Calculated properties

Crystal, System, Functional, Remark, Result
Cl occupying the oxygen site in underdense a-InGaZnO4 (ρ = 4.75 g cm⁻³), "at an O site originally bonded to Zn at 2.06 Å, In at 2.07 Å, In at 2.09 Å", HISS, "a learned potential made the glass; not checked against measurements; one site in one model; the ion has left its site, so it's more like an interstitial near a neutral vacancy", transition level below conduction band (+1/-1) 0.26 eV
nitrogen substituting for oxygen in amorphous indium gallium oxide with In:Ga = 1:1, "at an O site originally bonded to Ga at 1.90 Å, Ga at 1.92 Å, In at 2.24 Å", r2SCAN, "a learned potential made the glass; not checked against measurements, and a related check on crystals missed; the RPA puts such levels lower in energy; one site in one model; may include the glass's own relaxation; includes a lasting rearrangement of the glass", transition level below conduction band (+1/-1) 0.66 eV
O interstitial in amorphous In-Ga-Zn-O (In:Ga:Zn = 1:3:6), "at a site where it rests at charge 0 as a peroxide ion, with O bonded to Ga at 1.94 Å, Ga at 1.97 Å, Zn at 2.35 Å, and O bonded to Zn at 2.06 Å, Zn at 2.32 Å, Zn at 2.49 Å", HSE06 (relaxed in HSE06), "a learned potential made the glass; not checked against measurements, and a related check on crystals missed; one site in one model; a lower form of another sort isn't counted", transition level below conduction band (0/-1) 1.04 eV; transition level below conduction band (-1/-2) 1.87 eV; transition level above valence band (0/-1) 1.36 eV; transition level above valence band (-1/-2) 0.53 eV
V_O in amorphous In-Ga-Zn-O (In:Ga:Zn = 1:3:2 at. ratio), 168-atom sample no. 2, r2SCAN, a learned potential made the glass; not checked against measurements; the RPA puts such levels lower in energy; corrected for the glass's own relaxation, "transition level below conduction band (+2/0, between each charge's most stable site) -0.28 eV"
Cl occupying the oxygen site in amorphous 2:1:2 In-Ga-Zn oxide, "at an O site originally bonded to Ga at 1.82 Å, In at 2.17 Å, In at 2.27 Å, In at 2.31 Å", HSE06 (relaxed in HSE06), a learned potential made the glass; not checked against measurements; one site in one model, transition level below conduction band (+1/-1) -1.01 eV
nitrogen substituting for oxygen in amorphous indium zinc oxide with In:Zn = 1:2, "at an O site originally bonded to Zn at 1.88 Å, Zn at 1.92 Å, Zn at 1.94 Å, Zn at 2.12 Å", r2SCAN, "a learned potential made the glass; not checked against measurements, and a related check on crystals missed; a single hole may be bound too weakly; one site in one model", transition level below conduction band (+1/0) 0.51 eV; transition level above valence band (+1/0) 0.40 eV
"V_O filled by two H in amorphous In-Ga-Zn-O, In:Ga:Zn = 1:2:1", mean over sites, DD-PBE0, a learned potential made the glass; not checked against measurements, "transition level below conduction band (+2/0) -0.08 eV; transition level below conduction band (+2/0, after any downhill hop at each charge) 0.03 eV"
O interstitial in amorphous In-Ga-Zn-O (In:Ga:Zn = 3:1:2), mean over sites, HSE06 (relaxed in HSE06), "a learned potential made the glass; not checked against measurements, and a related check on crystals missed", transition level below conduction band (0/-1) 0.30 eV; transition level below conduction band (-1/-2) 1.20 eV; transition level above valence band (0/-2) 1.50 eV; transition level above valence band (0/-1) 1.95 eV; transition level above valence band (-1/-2) 1.05 eV
chlorine substituting for oxygen in amorphous gallium zinc oxide with Ga:Zn = 1:5, "at an O site originally bonded to Ga at 1.82 Å, Ga at 1.84 Å, Zn at 1.98 Å", HSE06, "a learned potential made the glass; not checked against measurements; one site in one model; the ion has left its site, so it's more like an interstitial near a neutral vacancy", transition level below conduction band (+1/-1) 0.21 eV
Cl occupying the oxygen site in amorphous 4:1:1 In-Ga-Zn oxide, "at an O site originally bonded to Zn at 2.02 Å, In at 2.16 Å, In at 2.16 Å, In at 2.39 Å", r2SCAN, a learned potential made the glass; not checked against measurements; one site in one model; in a larger cell the conduction band may take its electrons, transition level below conduction band (+1/-1) -1.06 eV
N occupying the oxygen site in amorphous 3:2:1 In-Ga-Zn oxide, mean over sites, HSE06 (relaxed in HSE06), "a learned potential made the glass; not checked against measurements, and a related check on crystals missed; the RPA puts such levels lower in energy", transition level below conduction band (+1/-1) 0.91 eV
O interstitial in an amorphous In-Zn mixed oxide (In:Zn = 1:3 by moles of metal), mean over sites, HSE06, "a learned potential made the glass; not checked against measurements, and a related check on crystals missed; the RPA puts such levels lower in energy", transition level below conduction band (0/-2) 0.55 eV
N occupying the oxygen site in amorphous 2:3:1 In-Ga-Zn oxide, "at an O site originally bonded to Ga at 1.86 Å, Ga at 2.06 Å, In at 2.20 Å, In at 2.23 Å", HSE06, "a learned potential made the glass; not checked against measurements, and a related check on crystals missed; the RPA puts such levels lower in energy; one site in one model", transition level below conduction band (+1/-1) 1.20 eV
H interstitial in amorphous In-Ga-Zn-O (In:Ga:Zn = 2:1:3), 162-atom sample no. 5, DD-PBE0, a learned potential made the glass; not checked against measurements, "transition level below conduction band (+1/-1, between each charge's most stable site, counting only the hydride at -1) -0.61 eV; transition level below conduction band (+1/-1, between each charge's most stable site) -0.54 eV"
free-standing h-BN monolayer with an Sb adatom, -, dielectric-dependent range-separated hybrid r2SCAN, the conduction band edge is a weakly bound state; such values missed their lab check, transition level below conduction band (+1/0) 6.01 eV; transition level below conduction band (0/-1) 1.44 eV
nitrogen substituting for oxygen in amorphous gallium zinc oxide with Ga:Zn = 2:1, "at an O site originally bonded to Ga at 1.82 Å, Ga at 1.84 Å, Zn at 1.95 Å", HSE06, "a learned potential made the glass; not checked against measurements, and a related check on crystals missed; the RPA puts such levels lower in energy; one site in one model", transition level below conduction band (+1/-1) 1.28 eV
V_O in amorphous In-Ga-Zn-O (In:Ga:Zn = 3:1:1 at. ratio), 168-atom sample no. 2, HSE06, a learned potential made the glass; not checked against measurements; the RPA puts such levels lower in energy, "transition level below conduction band (+2/0, between each charge's most stable site) -0.85 eV"
an interstitial O2 molecule in amorphous In-Ga oxide (In:Ga = 1:2), "at a site beside a void where it rests at charge 0 as a triplet O2 molecule, with O bonded to no metal, and O bonded to no metal", DD-PBE0, "a learned potential made the glass; not checked against measurements, and a related check on crystals missed; one site in one model; includes a lasting rearrangement of the glass", transition level below conduction band (0/-2) 1.45 eV; transition level below conduction band (-1/-2) 1.33 eV
O interstitial in amorphous In-Ga-Zn-O (In:Ga:Zn = 10:1:1), "at a site where it rests at charge 0 as a peroxide ion, with O bonded to In at 2.24 Å, Ga at 2.26 Å, In at 2.27 Å, and O bonded to In at 2.14 Å, In at 2.29 Å", r2SCAN, "a learned potential made the glass; not checked against measurements, and a related check on crystals missed; a single hole may be bound too weakly; one site in one model", transition level below conduction band (0/-1) 0.08 eV; transition level below conduction band (-1/-2) 0.52 eV; transition level above valence band (0/-1) 0.96 eV; transition level above valence band (-1/-2) 0.52 eV
N on O's site in amorphous Ga-Zn oxide (Ga:Zn = 1:2), "at an O site originally bonded to Zn at 1.96 Å, Zn at 1.97 Å, Zn at 1.99 Å, Zn at 2.00 Å", HSE06 (relaxed in HSE06), "a learned potential made the glass; not checked against measurements, and a related check on crystals missed; the RPA puts such levels lower in energy; one site in one model", transition level below conduction band (+1/-1) 1.51 eV
molecular O2 at an interstitial site in a-In-Zn-O (In:Zn atomic ratio 1:1), "at a site beside a void where it rests at charge 0 as a triplet O2 molecule, with O bonded to no metal, and O bonded to no metal", HSE06 (relaxed in HSE06), "a learned potential made the glass; not checked against measurements, and a related check on crystals missed; one site in one model", transition level below conduction band (0/-2) 1.06 eV
O interstitial in an amorphous In-Zn mixed oxide (In:Zn = 2:1 by moles of metal), "at a site where it rests at charge 0 as a peroxide ion, with O bonded to In at 2.11 Å, In at 2.23 Å, and O bonded to Zn at 1.97 Å, In at 2.20 Å", HISS, "a learned potential made the glass; not checked against measurements, and a related check on crystals missed; a single hole may be bound too weakly; one site in one model", transition level below conduction band (0/-1) 0.24 eV; transition level below conduction band (-1/-2) 1.14 eV; transition level above valence band (0/-1) 2.61 eV; transition level above valence band (-1/-2) 1.72 eV
an O vacancy holding one H in amorphous In-Ga oxide (In:Ga = 3:1), mean over sites, HSE06, "a learned potential made the glass; not checked against measurements; the RPA puts such levels lower in energy; leaves out sites that trap nothing, so probably too deep for the whole film; some of its traps are shallow in r2SCAN, and may ionise in a larger cell", "transition level below conduction band (+1/-1) -0.96 eV; transition level below conduction band (+1/-1, after any downhill hop at each charge) -1.20 eV"
F occupying the oxygen site in amorphous 4:2:3 In-Ga-Zn oxide, "at an O site originally bonded to Zn at 1.94 Å, In at 2.12 Å, In at 2.24 Å, In at 2.28 Å", HSE06, a learned potential made the glass; not checked against measurements; one site in one model, transition level below conduction band (+1/-1) -0.46 eV
molecular O2 at an interstitial site in a-In-Ga-O (In:Ga atomic ratio 1:5), "at a site beside a void where it rests at charge 0 as a triplet O2 molecule, with O bonded to no metal, and O bonded to no metal", HSE06, "a learned potential made the glass; not checked against measurements, and a related check on crystals missed; one site in one model; includes a lasting rearrangement of the glass", transition level below conduction band (0/-2) 0.89 eV; transition level below conduction band (-1/-2) 0.72 eV
chlorine substituting for oxygen in amorphous indium gallium oxide with In:Ga = 2:1, "at an O site originally bonded to Ga at 1.87 Å, Ga at 1.89 Å, In at 2.41 Å, In at 2.47 Å", HISS, a learned potential made the glass; not checked against measurements; one site in one model, transition level below conduction band (+1/-1) -0.40 eV
self-trapped holes (a peroxide at charge +2) in amorphous In-Ga-Zn oxide (In:Ga:Zn = 1:4:1), "on atoms within a few Å of an O site at the top of the valence band, originally bonded to Ga at 1.90 Å, Zn at 1.91 Å, Zn at 1.98 Å", HSE06 (relaxed in HSE06), "a learned potential made the glass; not checked against measurements, and a related check on crystals missed; one site in one model; includes a lasting rearrangement of the glass", transition level below conduction band (+2/0) 2.37 eV; transition level below conduction band (+2/+1) 2.20 eV; transition level below conduction band (+1/0) 2.54 eV; transition level above valence band (+2/0) 0.80 eV; transition level above valence band (+2/+1) 0.97 eV; transition level above valence band (+1/0) 0.63 eV